DFT results

compound; symmetry; theory; calculated Eg [eV]
MnRbO₂; C2/m, no. 12; r²SCAN+rVV10; 2.31
Hg₃TeI; C2/m, no. 12; G0W0 with spin-orbit coupling; 1.13